Computed values

r2SCAN+rVV10, corrected for spin-orbit coupling gives L12-ordered CoPt3 an enthalpy of formation of -0.11 eV per atom. r2SCAN meta-GGA predicts that tetragonal MnGeAs2 (space group I-42d) has an enthalpy of formation of -0.19 eV per atom. r2SCAN meta-GGA predicts that hexagonal Hf5Sn3 (space group P63/mcm) has an enthalpy of formation of -0.43 eV per atom. revTPSS gives spinel CdSc2S4 an enthalpy of formation of -1.62 eV per atom. HSE06 hybrid DFT predicts that tetragonal Cs2Hg6S7 (space group P42nm) has an enthalpy of formation of -0.52 eV per atom. MS2 predicts that YNiC2 (space group Amm2) has an enthalpy of formation of -0.31 eV per atom. DFT (PBE) predicts that Pb2Nb2O3(SeO3)4 (space group C2/c) has an enthalpy of formation of -1.46 eV per atom. LAK gives andradite garnet Ca3Fe2Si3O12 an enthalpy of formation of -2.93 eV per atom. In the lab, it shows a formation enthalpy of -5770 kJ/mol, or -2.9901 eV/atom (andradite, 298 K, optimized from reaction equilibria, phase equilibria). r2SCAN+rVV10 predicts that SrMn2As2 (space group P-3m1) has an enthalpy of formation of -0.92 eV per atom. DFT (PBEsol) gives monoclinic K2Si2O5 (space group Cc) an enthalpy of formation of -2.58 eV per atom. As measured, it has a formation enthalpy of -2.889 eV/atom (monoclinic, 298 K). DFT (PBEsol) gives rock-salt NaBr (space group Fm-3m) an enthalpy of formation of -1.56 eV per atom. As measured, NaBr (Fm-3m) has a formation enthalpy of -86.73 kcal/mol (291 K). DFT (PBEsol) gives orthorhombic PbVO3Cl (space group Pnma) an enthalpy of formation of -1.93 eV per atom.